Formula  Symmetry  System  Theory  Remark  Average volume per atom [Å³/atom]
CoAuAgIn  I-4m2  at 3 GPa  r²SCAN+rVV10  doubtful  16.4
Ca2TiO4  No. 91  uniaxially strained by +1% along [001]  rigid-ion Morse (force field)  -  13.8